DFT-r2SCAN run on Mg2PdCu2 (R-3m, rhombohedral) finished: average Bader volume per Mg atom = 5.7 Å^3, average Bader volume per Pd atom = 25.6 Å^3, average Bader volume per Cu atom = 18.2 Å^3
r2SCAN+rVV10 run on C14H8CuF4N4O4 (P-1) finished: average Bader volume per Cu atom = 12.6 Å^3, average Bader volume per C atom = 8.5 Å^3, average Bader volume per O atom = 15.8 Å^3, average Bader volume per N atom = 13.6 Å^3, average Bader volume per H atom = 5.1 Å^3, average Bader volume per F atom = 14.8 Å^3
DFT-r2SCAN run on ScTiB4 (Immm, orthorhombic) finished: average Bader volume per Sc atom = 8.8 Å^3, average Bader volume per Ti atom = 9.0 Å^3, average Bader volume per B atom = 9.4 Å^3
r2SCAN+rVV10 run on Cs2AgAt5 (Fmmm) finished: average Bader volume per Cs atom = 41.4 Å^3, average Bader volume per Ag atom = 29.2 Å^3, average Bader volume per At atom = 55.7 Å^3
r2SCAN+rVV10 run on Ta2PtSe4S2 (C2/m, monoclinic) finished: average Bader volume per Pt atom = 19.8 Å^3, average Bader volume per Ta atom = 12.6 Å^3, average Bader volume per Se atom = 25.7 Å^3, average Bader volume per S atom = 22.9 Å^3
DFT-r2SCAN run on Ba2GaNbO6 (Fm-3m, cubic) finished: average Bader volume per Ba atom = 20.6 Å^3, average Bader volume per Ga atom = 7.2 Å^3, average Bader volume per Nb atom = 8.8 Å^3, average Bader volume per O atom = 12.3 Å^3
DFT-r2SCAN run on CaNiSn3 (Cmmm, orthorhombic) finished: average Bader volume per Ca atom = 15.1 Å^3, average Bader volume per Ni atom = 17.7 Å^3, average Bader volume per Sn atom = 29.0 Å^3
DFT-r2SCAN run on Hf3V8Sn (P3m1, trigonal) finished: average Bader volume per Hf atom = 16.2 Å^3, average Bader volume per V atom = 15.5 Å^3, average Bader volume per Sn atom = 24.6 Å^3
DFT-r2SCAN run on Sc2RhGeSi (C2/m, monoclinic) finished: average Bader volume per Sc atom = 11.5 Å^3, average Bader volume per Rh atom = 21.3 Å^3, average Bader volume per Ge atom = 26.5 Å^3, average Bader volume per Si atom = 15.9 Å^3
DFT-r2SCAN run on La5Au4Ga (P4/mmm, tetragonal) finished: average Bader volume per La atom = 23.1 Å^3, average Bader volume per Au atom = 30.9 Å^3, average Bader volume per Ga atom = 29.2 Å^3
DFT-r2SCAN run on Y2RuIr (Fm-3m, cubic) finished: average Bader volume per Y atom = 13.9 Å^3, average Bader volume per Ru atom = 23.6 Å^3, average Bader volume per Ir atom = 27.3 Å^3
DFT-r2SCAN run on Na3CmV2O8 (P21/c) finished: average Bader volume per Na atom = 8.8 Å^3, average QTAIM atomic volume of Cm = 17.5 Å^3, average Bader volume per V atom = 7.5 Å^3, average Bader volume per O atom = 17.2 Å^3
r2SCAN+U run on CaCoO3 (P21/m, monoclinic) finished: average Bader volume per Ca atom = 10.3 Å^3, average Bader volume per Co atom = 6.9 Å^3, average Bader volume per O atom = 10.9 Å^3
DFT-r2SCAN run on Na2SrZn2O4 (C2/m, monoclinic) finished: average Bader volume per Na atom = 9.3 Å^3, average Bader volume per Sr atom = 15.9 Å^3, average Bader volume per Zn atom = 13.6 Å^3, average Bader volume per O atom = 17.1 Å^3
DFT-r2SCAN run on Fe3Al2B2 (P2/m, monoclinic) finished: average Bader volume per Fe atom = 13.2 Å^3, average Bader volume per Al atom = 6.4 Å^3, average Bader volume per B atom = 8.3 Å^3
r2SCAN+U run on CrNbO4 (I-4m2) finished: average Bader volume per Cr atom = 7.9 Å^3, average Bader volume per Nb atom = 9.0 Å^3, average Bader volume per O atom = 13.8 Å^3